PH<sub>3</sub> on the 2×1 Si(100) surface, each dimer half OH- and half H-terminated, with the OH ends all on one side of the row, associative (non-dissociative) adsorption at 0.85 nm⁻² | RPBE-D3//r2SCAN+rVV10 (remark: not checked against measurements) | adsorption energy (negative if bound): -0.29 eV
TaP (I41md), free-standing 1.14 nm thick (001) film, 8 atomic layers, unlike faces with the top one Ta-terminated | PBEsol on rescaled r2SCAN geometries (remark: this method missed its lab check on elements' work functions) | work function (mean of the top and bottom faces): 4.92 eV
beta-silicon nitride, point defect Os<sub>Si</sub>, spin magnetic moments of 0 and 1 μB in charge states 0 and -1, respectively | DFT (r2SCAN) | mass-weighted displacement ΔQ between the charge states (0/-1): 2.12 amu^½ Å | largest displacement of an atom between the charge states (0/-1): 0.15 Å
the gas-phase reaction InCl3 → InCl2 + Cl | PBE0-D3(BJ) (remark: not checked against measurements) | bond dissociation enthalpy at 298 K: 352.0 kJ/mol | reaction entropy at 298 K and 1 bar: 141 J/(mol K)
AlZr<sub>3</sub> (Pm-3m), point defect Al<sub>i</sub> | r2SCAN + dilute-defect thermodynamics (remark: not checked against measurements; a host atom left its site as it relaxed) | effective formation energy at low temperature (stoichiometric crystal): 3.90 eV
vacancy-compensated Sr-doped Pca2₁ Hf<sub>0.5</sub>Zr<sub>0.5</sub>O<sub>2</sub>, Sr on 3.12% of cation sites and vacancies on 1.56% of O sites, one Zr<sub>16</sub>Hf<sub>15</sub>SrO<sub>63</sub> quasi-random supercell as a single-domain (111) film, equibiaxial strain of +3%, Voigt axes set with 1 on the long axis and 3 on the polarization vector counted from the fluorite structure | r2SCAN+rVV10 (remark: not checked against measurements) | elastic constant C11: 229 GPa | elastic constant C22: 350 GPa | elastic constant C33: 357 GPa | elastic constant C23: 103 GPa | elastic constant C13: 59 GPa | elastic constant C12: 84 GPa
Al<sub>7</sub>ScN<sub>8</sub> (Cm), point defect As<sub>Al</sub>, ordered-alloy cell, site 2a, N coordination number 4, mean interatomic distance to these N atoms 1.91 Å | DD-RSH-CAM | transition level above valence band (+2/0): 3.61 eV | transition level below conduction band (+2/0): 2.41 eV | transition level above valence band (0/-2): 4.78 eV | transition level below conduction band (0/-2): 1.23 eV
amorphous form of InGaZnO<sub>4</sub>, O atom (bonded to 2 In and 2 Zn; 3.96 Å from the defect) at an O vacancy (charge 0; the missing O was bonded to 1 In and 3 Zn; nearest metals In at 1.5 Å, Zn at 2.0 Å, Zn at 2.1 Å, Zn at 2.2 Å and Ga at 3.9 Å) | DFT (r2SCAN) (remark: such values missed their lab check; a learned potential made the glass) | quadrupole coupling C_Q of ¹⁷O: 3.18 MHz | field-gradient asymmetry η: 0.34
atomic N adsorbed on Si-terminated tetragonal MoSi2(112) precovered with 9.7 N per nm², surface cell area 1.24 nm² | r2SCAN+rVV10//rev-vdW-DF2 (remark: the same calculation in rev-vdW-DF2 missed its lab check on clean surfaces; the surface itself rearranges; the layer rearranges into a lower form than its reference; the layer has a lower arrangement that the search missed; may include a further rebuilding of the surface) | formation energy (against NH3(g) and H2(g)): 0.37 eV | change in adsorption energy from the clean surface (positive if weaker): 0.41 eV
alpha-Al2O3 (R-3c), interstitial Ge, in the lowest form on its migration path | DFT-PBEsol (remark: a rival form or path lies close; not checked against measurements) | relaxation volume (charge +4, Fermi level at the valence band top): 17.7 Å³ | relaxation volume (charge +4, Fermi level at the conduction band bottom): 50.5 Å³
amorphous HfO2 with 6.7 OH per nm², diethyl disulfide adsorbed, 1.19 nm² cell | ωB97M-V//r2SCAN+rVV10 (remark: not checked against measurements; one patch of a glass that a learned potential made) | molecular adsorption energy (negative if bound): -1.33 eV
SiO<sub>2</sub>/Si(110) system with nitrogen incorporation, mean line of the regular Si atoms inside the amorphous SiO2 in a stack | HSE06 ΔSCF (remark: one small model of the interface; the frozen core made Si's shifts 12% too large in test molecules; includes this model's interface dipole) | core-level Si 2p binding-energy shift (relative to the mean line inside the Si): 3.90 eV